First-principles data

HSE06 on r2SCAN geometries gives an O atom (bonded to 1 Ga and 3 Zn at 1.82 to 2.16 Å) in amorphous InGaZnO4 (defect-free, quenched sample 5) (remark: such values missed their lab check; a learned potential made the glass) an oxygen-17 quadrupolar coupling C_Q of -2.49 MHz.

DFT-r2SCAN gives an O atom (neighbours Ga at 2.02 Å (which has 4 O), Zn at 2.03 Å (4 O), In at 2.14 Å (5 O), In at 2.15 Å (5 O); 2.39 Å from the defect) at an O vacancy (charge 0; the missing O was bonded to 1 In, 1 Ga and 2 Zn; nearest metals Ga at 1.7 Å, In at 1.8 Å, Zn at 1.9 Å, Zn at 2.8 Å and Zn at 2.9 Å) in amorphous In-Ga-Zn oxide (In:Ga:Zn = 5:1:6) (remark: such values missed their lab check; a learned potential made the glass) an oxygen-17 quadrupolar coupling C_Q of 2.41 MHz and a quadrupolar asymmetry parameter η_Q of 0.79.

HSE06 on r2SCAN geometries predicts that an O atom (bonded to 2 In and 1 Zn; 3.10 Å from the defect) at an O vacancy holding one H (charge -1; as H on metal; the missing O was bonded to 1 Ga and 2 Zn; nearest metals Zn at 1.6 Å, Zn at 1.9 Å, Ga at 2.0 Å, Zn at 2.9 Å and Ga at 3.3 Å) in amorphous mixed oxide of indium, gallium and zinc in the atomic proportions 1:1:2 (remark: such values missed their lab check; a learned potential made the glass; it may ionize in a larger cell; metals trap two of the electrons, and in HSE06 such forms are almost never as stable as charge +1) has an oxygen-17 quadrupolar coupling C_Q of 3.49 MHz.

DFT-r2SCAN gives an O atom (bonded to 1 In and 2 Ga; 3.31 Å from the defect) at an O vacancy holding one H (charge +1; as H on metal; the missing O was bonded to 1 In, 1 Ga and 1 Zn; nearest metals Ga at 1.7 Å, Zn at 1.9 Å, In at 2.9 Å, Zn at 3.5 Å and Ga at 3.5 Å) in amorphous mixed oxide of indium, gallium and zinc in the atomic proportions 1:2:1 (remark: such values missed their lab check; a learned potential made the glass; includes a lasting rearrangement of the glass) an oxygen-17 quadrupolar coupling C_Q of 5.42 MHz and a quadrupolar asymmetry parameter η_Q of 0.56.

r2SCAN with semicore states predicts that an O atom (bonded to 1 In, 1 Ga and 2 Zn at 1.81 to 2.34 Å) in amorphous mixed oxide of indium, gallium and zinc in the atomic proportions 1:3:6 (no defects, quench #4) (remark: such values missed their lab check; a learned potential made the glass) has an oxygen-17 quadrupolar coupling C_Q of -3.67 MHz.

r2SCAN with semicore states gives an O atom (bonded to 3 In at 2.08 to 2.29 Å) in amorphous In₂O₃ (a-In₂O₃) (no defects, quench #2) (remark: such values missed their lab check; a learned potential made the glass; the sign means little, as η is near 1) an oxygen-17 quadrupolar coupling C_Q of 4.45 MHz.

DFT-r2SCAN predicts that an O atom (bonded to 2 Ga and 1 Zn; 2.95 Å from the defect) at an O vacancy (charge +2; the missing O was bonded to 1 In, 1 Ga and 1 Zn; nearest metals In at 2.2 Å, Ga at 2.5 Å, Zn at 2.7 Å, Zn at 3.0 Å and Ga at 3.8 Å) in amorphous mixed oxide of indium, gallium and zinc in the atomic proportions 1:3:2 (remark: such values missed their lab check; a learned potential made the glass; includes a lasting rearrangement of the glass) has an oxygen-17 quadrupolar coupling C_Q of 5.36 MHz and a quadrupolar asymmetry parameter η_Q of 0.38.